{"compound": "Cd2ZnS2Te", "space_group": "P3m1", "method": "HSE06", "calculated minimum direct band gap [eV]": 0.545}
{"compound": "RbMg4Bi3", "space_group": "P4/mmm", "method": "HSE06", "remark": "doubtful", "conduction-band effective mass [m₀]": 0.36}
{"compound": "Ag2FeGeSe4", "space_group": "Pmn21", "method": "PET-OMat-S (machine-learned potential)", "remark": "not the ground state", "V/N [Å3/atom]": 25}
{"compound": "AlSiTaO6", "space_group": "P42nm", "method": "PBEsol", "calculated band gap [eV]": 2.4}